First-principles data

α-cristobalite SiO2(101) with 2.4 OSiMe3 and 2.4 OH per nm², C atom (in a molecule with no bond to the surface; bonded to 2 H, O and C) of intact adsorbed BuOH, coverage 0.61 per nm² by HSE06 ΔSCF on r2SCAN+rVV10 geometries (remark: its lab check passed, but had no case like this; one of several forms of this termination) -> C 1s core ionization energy (relative to the vacuum level of the surface with no adsorbate, calibrated using one experimental peak) 291.04 eV
hydroxyl-covered wurtzite-type ZnO(0001) bearing 5.6 bridge-bonded OH groups per square nanometer, C atom (in C2H7InNO; bonded to 3 H and N; one of 2 alike) of the adsorbed product of the step O-In(NMe2)2* + H2O → O-In(NMe2)(OH)* + HNMe2 (earlier: In(NMe2)3 monomer binds at O-H and loses NMe2 as HNMe2), coverage 0.92 per nm² by PBEsol ΔSCF on r2SCAN+rVV10 geometries (remark: its lab check passed, but had no case like this; the slab has an unscreened polarization field; the slab's own field lowers the top's lines by roughly 0.2 eV against the substrate's; the product may have lower forms) -> C 1s core ionization energy (relative to the vacuum level of the surface with no adsorbate, calibrated using one experimental peak) 288.77 eV
bare m-HfO2(001) surface, C atom (in C2H5O; bonded to 3 H and C) of reacted Si(OEt)4 (split into C6H15O3Si (on Hf and O) and C2H5O (on Hf)), coverage 0.95 per nm² by HSE06 ΔSCF on r2SCAN+rVV10 geometries (remark: its lab check passed, but had no case like this; the surface is metastable, as it has a lower form; other products may be lower) -> C 1s core ionization energy (relative to the vacuum level of the surface with no adsorbate, calibrated using one experimental peak) 290.54 eV
amorphous Al2O3 bearing 7.2 OH groups per square nanometer, C atom (in a molecule with no bond to the surface; bonded to H, 2 C and Ru; one of 5 alike) of intact adsorbed (2,4-dimethylpentadienyl)(ethylcyclopentadienyl)ruthenium, coverage 0.90 per nm² by HSE06 ΔSCF on r2SCAN+rVV10 geometries (remark: its lab check passed, but had no case like this; one small patch, and a learned potential made the glass; the surface is metastable, as it has a lower form) -> C 1s core ionization energy (relative to the vacuum level of the surface with no adsorbate, calibrated using one experimental peak) 289.75 eV